## rock salt TiC (Fm-3m, No. 225), substitutional Cu impurity at the Ti site, 1 in every 16 substituted
r2SCAN meta-GGA results
a: 4.325 angstrom
average distance from the dopant site to its 6 nearest neighbors: 2.195 angstrom
ΔV_atom/V_atom: -0.185 %

## Ti4SiC2Sb (P-6m2, No. 187)
optPBE-vdW results
calculated band gap Eg: 0.00 eV

## WMoS3Se (C2/m), sheet, 1 layer
HSEsol results
remark: doubtful
IP: 5.91 eV

## LiCe2O3H (Immm), (100) surface, 6.9 Å film
BEEF-vdW results
workfunction: 2.58 eV

## MAX-phase V2GaC, substitutional Se impurity at the C site, 1 in every 8 substituted
r2SCAN-L results
N(E) within ~0.4 eV of EF: 0.682 states/eV per atom

## YRh7 (Fm-3m), Pd substituting for Rh (next to 12 Rh), 1 in 28
r2SCAN meta-GGA results
N(E) within ~0.4 eV of EF: 0.997 states/eV per atom

## ZrPdAs (P31m, No. 157), substitutional Al impurity at the As site (next to 3 Pd and 6 Zr), 1 in every 9 substituted
r2SCAN meta-GGA results
a: 6.745 angstrom
c: 3.951 angstrom
average distance from the dopant site to its 9 nearest neighbors: 2.725 angstrom
ΔV_atom/V_atom: 0.114 %

## Sn2Pt2S7Te (Cm)
r2SCAN meta-GGA results
a: 12.51 angstrom
lattice constant b: 7.319 angstrom
c: 7.366 angstrom

## TaNb7AsP7 (P2), neutral Nb vacancy (site 3 of 5), 32-atom cell, from the pure elements
r2SCAN+SOC results
remark: doubtful: it includes the strain energy of another functional's geometry
E_form: 4.45 eV

## ZrTiTe3 (P21/m, No. 11)
DFT (PBEsol) results
bulk modulus: 53 GPa

## LiFeC2O6 (R-3, No. 148)
r2SCAN meta-GGA results
remark: not the ground state
largest atomic spin magnetic moment: 4.108 μ_B

## Cd2SiO4 (Fddd), (001) surface, 8.9 Å film
HSE06 hybrid DFT results
calculated band gap Eg: 2.82 eV

## LaAsS (010) (Pnma, No. 62), t_film = 3.9 Å
r2SCAN+D3(BJ)-ATM results
surface energy per unit area: 0.81 J/m^2

## SiO2 (Ibam, No. 72)
HSE06+BSE results
exciton binding energy (lowest direct state): 1.155 eV
refractive index at 589 nm including excitonic effects: 1.593
experimental value: SiO2 (amorphous): refractive index = 1.458 (fibre core); SiO2 (α-quartz, P3121): exciton binding energy = 0.6 eV (single crystal, approximate, absorption edge minus first exciton peak)

## Fe2Co3, slab cut parallel to the (0001) plane, ~8 Å thick ({111} of the parent cubic lattice), outermost Co replaced by Pd
DFT-LDA results
N(E) within ~0.2 eV of EF: 0.964 states/eV per atom
spin polarization near the Fermi level: -73.54 %
largest atomic spin magnetic moment: 2.772 μ_B

## Ti3Al (P63/mmc, No. 194)
r2SCAN meta-GGA results
a: 5.750 angstrom
c: 4.629 angstrom
experimental value: a = 5.729, c = 4.574 Å (D019)

## TaMo2CrN2 (P4mm), S substituting for N (next to 4 Cr, 1 Mo and 1 Ta), 1 in 8
r2SCAN meta-GGA results
a: 3.084 angstrom
c: 7.775 angstrom
average distance from the dopant site to its 6 nearest neighbors: 2.326 angstrom
ΔV_atom/V_atom: 3.778 %

## Rb2LiTiCl6 (P-3m1), (10-10) surface, 12.1 Å film
DFT (PBEsol) results
workfunction: 3.38 eV

## VRh (100) (Cmmm, No. 65), t_film = 14.4 Å
vdW-DF results
workfunction: 4.19 eV

## Be2ZnSe3 (Cc, No. 9), substitutional S impurity at the Se site (site 1 of 3), 1 in every 18 substituted
DFT (PBEsol) results
energy of substitution: -0.45 eV

## Sn3Ge2Se10 (P-3m1, No. 164), neutral Ge-on-Se antisite (site 5 of 5), 45-atom supercell, elemental reference states
OFR2 results
remark: doubtful: it includes the strain energy of another functional's geometry
E_form: -0.50 eV

## Sr2CaPd3Sb4 (C222, No. 21), substitutional Li impurity at the Pd site (8-fold site), 1 in every 9 substituted
r2SCAN+rVV10 results
energy of substitution: -0.33 eV

## K2NiF4-type Sr2RuO4 (001), t_film = 12.7 Å
DFT-LDA results
workfunction: 2.75 eV

## Ti2VMo5N4 (Pmm2, No. 25), neutral Ti-site vacancy (site 2 of 2), 24-atom supercell
OFR2 results
N(E) within ~0.4 eV of EF: 0.603 states/eV per atom

## NbIr (Pmma), Ta substituting for Nb (site 1 of 2), 1 in 12
DFT-LDA results
remark: doubtful: it includes the strain energy of another functional's geometry
energy of substitution: -0.12 eV

## Zr4PtSi (P4/mcc), Ta substituting for Zr, 6.25% Ta
r2SCAN+SOC results
N(E) within ~0.4 eV of EF: 0.870 states/eV per atom

## Ag7Cu3 (P4/mmm, No. 123)
DFT (PBEsol) results
cell volume per atom: 15.1 Å^3/atom

## Sb2VO5 (P-1, No. 2), substitutional Ge impurity at the Sb site, 1 in every 8 substituted
DFT (PBEsol) results
a: 4.812 angstrom
lattice constant b: 5.354 angstrom
c: 9.152 angstrom
average distance from the dopant site to its 3 nearest neighbors: 1.984 angstrom
ΔV_atom/V_atom: -0.561 %

## Ga4Al4Te3Se5 (P3m1)
optB88-vdW results
calculated widest DOS gap near the Fermi level EF: 0.716 eV
calculated ε(lowest unoccupied) − ε(highest occupied): 0.716 eV

## WMoGe4 (Cmmm, No. 65)
vdW-DF3-opt2 results
N(E) within ~0.2 eV of EF: 0.265 states/eV per atom

## WB2 (R-3m, No. 166)
r2SCAN+SOC results
N(E) within ~0.2 eV of EF: 0.109 states/eV per atom

## ZrTa2Nb3 (110) (P4/mmm, No. 123), t_film = 4.7 Å
r2SCAN+SOC results
remark: doubtful
N(E) within ~0.2 eV of EF: 1.303 states/eV per atom